Computed values

[DFT (r2SCAN)] MgZrAgAu [F-43m, No. 216]: calculated fundamental gap including spin–orbit effects = 0.00 eV
[DFT (r2SCAN)] YScAu4Zn2 [R-3m, No. 166]: calculated fundamental gap including spin–orbit effects = 0.00 eV
[DFT (r2SCAN)] Y3Sn2 [P4/mbm, No. 127]: calculated fundamental gap including spin–orbit effects = 0.00 eV
[DFT (r2SCAN)] La2Rh3PtAs4 [P-4m2, No. 115]: calculated fundamental gap including spin–orbit effects = 0.00 eV
[r²SCAN+rVV10] Y9C4OI8 [Pmmn, No. 59]: calculated fundamental gap including spin–orbit effects = 0.00 eV
[DFT (r2SCAN)] YbAu [Pm-3m, No. 221]: calculated fundamental gap including spin–orbit effects = 0.00 eV
[hybrid DFT (HSE06)] Ta6O13 [C2/m]: calculated fundamental gap including spin–orbit effects = 0.00 eV
[DFT (r2SCAN)] CeIr3Si2 [P6/mmm, No. 191]: calculated fundamental gap including spin–orbit effects = 0.00 eV